Calculated properties

| Formula | Symmetry | System | Theory | Remark | B_0 [GPa] |
|---|---|---|---|---|---|
| Ba2Sc2O5 | P4/mmm | pressure: 20 GPa | hybrid DFT (HSE06) | - | 194 |
| Co3Sn2AgIn2 | R3m | - | PET-OMat-S (machine-learned potential) | - | 69 |
| NbAg2 | P6/mmm | - | MACE-MPA-0 (machine-learned potential) | - | 100 |
| Hf4Ni3Co | Pmmm | - | PET-OMat-S (machine-learned potential) | - | 147 |
| WCuAl | Imma | - | MACE-MPA-0 (machine-learned potential) | - | 216 |
| MnRu2In3 | P4/mmm | - | DFT (r2SCAN) | - | 133 |
| LaNiO6Br | P312 | - | DFT (r2SCAN) | not the ground state | 140 |
| Hg4ZnSeTe4 | Cm | lattice fixed to that of Cd4ZnSeTe4 | PET-MAD-S 1.6 (machine-learned potential) | - | 44 |
| L12-ordered AgCu3 | - | lattice fixed to that of PdCu3 | hybrid DFT (HSE06) | - | 150 |
| HgZn6S7 | R3m | - | Stillinger-Weber (force field) | - | 77 |
| K2ZnCoH6 | P-3m1 | - | DFT-PBEsol | - | 29 |
| CaGd3Cd12 | P-6m2 | - | PET-OMat-S (machine-learned potential) | - | 47 |
| ordered Sc3Ga0.5Al0.5 | P-6m2 | - | MACE-MPA-0 (machine-learned potential) | - | 59 |
| FeCoNi3 | Cmcm | - | PET-OMat-S (machine-learned potential) | - | 182 |
| AgCu2Sn4 | C2/m | - | DFT-PBEsol | - | 77 |
| SeOCl2 | P2_1/m | - | r2SCAN+D3(BJ) | - | 10 |